Q: What does r2SCAN+rVV10 give for the reaction BH3(g) → BH2* + H* (dissociative adsorption; BH2 goes to the Ge atom and H to the Si atom) at the two atoms of one dimer (bare Si and bare Ge) on clean Si0.5Ge0.5(001)-2×1, strained to the lattice of Si (−2.0%) (2.36 nm² cell) (remark: one random arrangement of the alloy)?
A: The d(B–Ge) at the TS (bond formed) is 2.01 Å, the d(H–Si) at the TS (bond formed) is 1.52 Å, the d(B–H) at the TS (bond cleaved) is 1.93 Å and the lower bound on the imaginary frequency of the transition state is 331 1/cm.